Formula & Symmetry & System & Method & Remark & Result \\
\hline
gaseous ClO & - & name: chlorine monoxide & r2SCAN-D4//ωB97X-D3(BJ) & this method's mean absolute error is over its lab check's limit & adiabatic EA 2.06 eV \\
adlayer of iPr-dad on Ni-terminated δ-Ni2Si(100) (axes b < a < c) & - & 1.57 nm² cell, iPr-dad: 1,4-diisopropyl-1,4-diazabutadiene & r2SCAN+rVV10//rev-vdW-DF2 & not checked against measurements; the surface itself rearranges & E_ads per adsorbate at 1.9 nm⁻² (average, negative = bound) -2.40 eV \\
SiF3I* → SiF3* + I* step on the Si-terminated RhSi(011) slab (MnP prototype, axes b < a < c) & - & - & RPBE//rev-vdW-DF2 & - & E_a,app (from the gas-phase reactant) 1.01 eV \\
Ni3Sn & Pmmn & r2SCAN structure, axes a < c < b & HSE06 & - & specific Sharvin conductance, (001) plane 0.779 ×10¹⁵ S/m²; specific Sharvin conductance, (100) plane 0.785 ×10¹⁵ S/m²; specific Sharvin conductance, (010) plane 0.684 ×10¹⁵ S/m²; specific Sharvin conductance, (110) plane 0.772 ×10¹⁵ S/m²; specific Sharvin conductance, (101) plane 0.828 ×10¹⁵ S/m²; specific Sharvin conductance, (011) plane 0.714 ×10¹⁵ S/m² \\